formula  space group  system  method  remark  result
cubic ScPb2TaO6  Fm-3m  at 12 GPa  DFT-r2SCAN  -  directionally averaged hole effective mass (harmonic mean) 0.461 m₀
Zr6MoWN12  Cm  +0.5% uniaxial strain along [010]  DFT-PBEsol  doubtful  directionally averaged hole effective mass (harmonic mean) 1.628 m₀
pyrite-type GeN2  -  -0.5% biaxial strain in the (001) plane  DFT-PBEsol  -  directionally averaged hole effective mass (harmonic mean) 0.487 m₀; strain energy per atom 0.896 meV atom⁻¹; ⟨σ_∥⟩ (tension positive) -3.023 GPa
YZnPSe  R-3m, rhombohedral  -  r²SCAN+D3(BJ)  -  directionally averaged hole effective mass (harmonic mean) 0.692 m₀
ordered Rb0.5K0.5PbAs  P3m1, trigonal  -  DFT-PBEsol  -  directionally averaged hole effective mass (harmonic mean) 0.384 m₀; shear modulus (VRH average) 13.18 GPa; Young's modulus (Voigt–Reuss–Hill average) 33.17 GPa; elastic stiffness c11 45.56 GPa; elastic stiffness c12 16.25 GPa
TeO3  R-3c, rhombohedral  -2.4% uniaxial strain along [0001]  DFT-PBEsol  -  directionally averaged hole effective mass (harmonic mean) 2.399 m₀; strain energy per atom 3.888 meV atom⁻¹; uniaxial stress (tension positive) -4.324 GPa
HAlTeO5  C2/c, monoclinic  -  mBJ  doubtful  directionally averaged hole effective mass (harmonic mean) 4.891 m₀
ordered K1.5Rb1.5H2Br  C2, monoclinic  -  PBEsol+D3(BJ)  doubtful  directionally averaged hole effective mass (harmonic mean) 2.813 m₀
BaAl2PbO6  R-3, rhombohedral  -  DFT (LDA)  -  directionally averaged hole effective mass (harmonic mean) 1.764 m₀
Hf2ZrPbO8  P-42m, tetragonal  -  DFT-r2SCAN  -  directionally averaged hole effective mass (harmonic mean) 1.653 m₀; optical transition energy (median) 8.318 eV
GeTeF6  R-3  at 15 GPa  DFT-PBEsol  -  directionally averaged hole effective mass (harmonic mean) 0.611 m₀
BeHg2ZnTe4  P-4m2  -  DFT (LDA)  doubtful: the gap is so narrow that the bands may be inverted  directionally averaged hole effective mass (harmonic mean) 0.064 m₀
HfSeCl2  R3m, rhombohedral  -  DFT-r2SCAN  -  directionally averaged hole effective mass (harmonic mean) 0.688 m₀
C6H4BCl3N2Se  C2/m, monoclinic  at 4.5 GPa  HSE06+D3(BJ)  doubtful  directionally averaged hole effective mass (harmonic mean) 1.651 m₀
CaNiF6  R-3, rhombohedral  -  r²SCAN+rVV10  doubtful  directionally averaged hole effective mass (harmonic mean) 6.115 m₀
MnBr2  P4/nbm, tetragonal  -  DFT-PBEsol  doubtful  directionally averaged hole effective mass (harmonic mean) 1.494 m₀
ordered Ga0.5Al0.5P0.5As0.5  P3m1, trigonal  -1.5% biaxial strain in the (0001) plane  BEEF-vdW  -  directionally averaged hole effective mass (harmonic mean) 0.196 m₀; strain energy per atom 5.677 meV atom⁻¹; ⟨σ_∥⟩ (tension positive) -2.721 GPa
ordered In0.5Ga0.5S0.25Se0.75  Pm, monoclinic  -  vdW-DF-C09  -  directionally averaged hole effective mass (harmonic mean) 0.291 m₀
rhombohedral LaAlO3  R-3c  +1.5% shear strain between [0001] and [11-20]  DFT-r2SCAN  -  directionally averaged hole effective mass (harmonic mean) 1.530 m₀; optical transition energy (median) 9.635 eV; strain energy per atom 0.897 meV atom⁻¹; shear stress τ 1.795 GPa
reidite (ZrSiO4)  -  -0.75% biaxial strain in the (110) plane  DFT-PBEsol  doubtful  directionally averaged hole effective mass (harmonic mean) 1.486 m₀
Ta2Se5  Pmmn, orthorhombic  -2% biaxial strain in the (001) plane  r²SCAN+D3(BJ)  -  directionally averaged hole effective mass (harmonic mean) 0.618 m₀; strain energy per atom 5.535 meV atom⁻¹; ⟨σ_∥⟩ (tension positive) -1.388 GPa
KSrP  P4/nmm, tetragonal  -  TASK  -  directionally averaged hole effective mass (harmonic mean) 1.244 m₀; optical transition energy (median) 5.670 eV
C2H6O2S  Cmcm, orthorhombic  -  r²SCAN+D3(BJ)  -  directionally averaged hole effective mass (harmonic mean) 2.059 m₀
marcasite FeS2  Pnnm, orthorhombic  +1.2% uniaxial strain along [010]  DFT-r2SCAN  -  directionally averaged hole effective mass (harmonic mean) 0.828 m₀; strain energy per atom 2.294 meV atom⁻¹; uniaxial stress (tension positive) 4.691 GPa